RPBE//rev-vdW-DF2 gives the reaction Ru(EtCp)2* → Ru(EtCp)* + (EtCp)* on Ru(0001) precovered with 5.0 O per nm² (lateral cell area: 1.59 nm²) (remark: a lower path, on which other bonds change too, may exist; the path may rise further; any barrier to entering the layer is left out; only an estimate, as no saddle converged) an Ea,app (from the gas-phase reactant) of 2.83 eV.